First-principles data

Q: What does r2SCAN give for BaMg4P (Cmmm)?
A: The formation energy is -0.43 eV/atom.

Task: estimate the r2SCAN result for ZrAl3-type Pd3In.
Answer: volume 16.0 Å³/atom

Q: What does r2SCAN give for W2B7 (P321)?
A: The volume is 8.7 Å³/atom.

Task: estimate the r²SCAN with the coupling to phonons result for Hf3Si2 (P4/mbm).
Answer: Sommerfeld coefficient γ in r2SCAN 10.79 mJ/(mol K²)

Task: estimate the r²SCAN+rVV10 result for Ga4P4Se3S13 (P1).
Answer: volume 23.8 Å³/atom

Q: What does r²SCAN+rVV10 give for hexagonal BaBr2 (P-62m)?
A: The largest coupling of a longitudinal thickness vibration is 3.7 %, the largest longitudinal piezoelectric strain coefficient is 15.8 pC/N, the largest longitudinal piezoelectric stress coefficient is 0.41 C/m², the largest longitudinal piezoelectric voltage coefficient is 165.8 mV m/N, the hydrostatic piezoelectric coefficient is 0.0 pC/N and the largest piezoelectric shear coefficient is 31.7 pC/N.

Task: estimate the r²SCAN+rVV10 result for Li2SnI6 (P-31m).
Answer: magnetic moment 0.00 μB/atom

Task: estimate the r2SCAN result for ScGa2 (Imma).
Answer: theoretical band gap 0.00 eV